Computed values

Q: What does r2SCAN meta-GGA give for the (10-10) Na3Sr3Sb2Bi surface (P-62m) (7.1 Å slab)?
A: The calculated E_g is 0.58 eV.